Simulation summary

When Al (111) on top of MgB-terminated MgB2 (10−14) is calculated with r2SCAN+rVV10, the work of separation (WoS) is 1.93 J/m², the Wad (capped at 2γ_metal) is 1.93 J/m² and the interface distance d_int is 1.80 angstrom.
We ran r²SCAN on the La0.7Y0.3O1.29N0.14/SiGe3 interface (remark: a learned potential made the glass; this method failed its lab check) and found that its density of the dielectric is 5.571 g/cm3 and its insulator ε∞ is 4.321.
We ran r2SCAN with HSE06 band edges on GaSb (100) contacted by YGa2 (remark: this method failed its lab check) and found that its Schottky barrier Φn is 0.18 eV and its Schottky barrier Φp is 0.36 eV.
We ran r2SCAN+rVV10 on Im-3m Cr(110) on P42/nmc HfO2(100) (remark: this method failed a lab check: work of separation) and found that its work of interfacial separation is 1.77 J/m².